Calculated properties

formula & space group & functional & result \\
\hline
NbP3O10 & P1 & r2SCAN, of the electrons alone, at long wavelengths & index of refraction 1.558; birefringence 0.107 \\
lithium zinc aluminum oxide (Li2ZnAl2O5) & P2_1, No. 4 & r2SCAN & high-frequency dielectric constant ε∞ 2.91; lowest zone-centre optical mode frequency 127 cm⁻¹; ω_max(Γ) with LO–TO splitting 908 cm⁻¹ \\